DFT results

We ran PBEsol+SOC on Ni2Cu3Ag3Al2 (space group Pm, #6) and found that its N(E) within ~0.4 eV of E_F is 0.644 states/eV per atom, its largest local spin magnetic moment μ_spin is 0.228 Bohr magnetons and its largest orbital moment magnitude on any atom is 0.025 Bohr magnetons.

We ran DFT-HSE06 on a neutral Mg interstitial in Mg2Cd2Zn3S7 (space group P1) (28-atom cell, from the pure elements) and found that its formation energy is 1.75 eV.